Simulation summary

We ran r²SCAN on an O atom (bonded to 1 In and 3 Zn; 4.00 Å from the defect) at an O vacancy holding one H (charge +1; as H on metal; the missing O was bonded to 1 Ga and 2 Zn; nearest metals Ga at 1.7 Å, Zn at 2.2 Å, Zn at 2.3 Å, Ga at 3.2 Å and Ga at 3.4 Å) in non-crystalline InGaZnO4 (remark: such values missed their lab check; a learned potential made the glass) and found that its ¹⁷O quadrupole coupling C_Q (eQV_zz/h) is -2.54 MHz and its EFG tensor asymmetry is 0.35. When the reaction Hf-O-H* + Hf(NMe2)4 → Hf-O-Hf(NMe2)3* + HNMe2 (next cycle's ligand exchange; following O-H* + HfCl4 → O-HfCl3* + HCl and then O-HfCl3* + H2O → O-HfCl2(OH)* + HCl and then O-HfCl2(OH)* + H2O → O-HfCl(OH)2* + HCl and then O-HfCl(OH)2* + H2O → O-Hf(OH)3* + HCl; the grafted Hf is bonded to one O and one OH of the surface) on SiO2(101) surface (α-cristobalite) bearing 4.9 OH/nm² as single silanols (1.63 nm² supercell) is calculated with r2SCAN+rVV10 (remark: not checked against measurements), the E_ads before reaction (negative = bound) is -2.17 eV and the reaction energy ΔE, separated reactants → separated products, at the most favorable site found is -1.72 eV.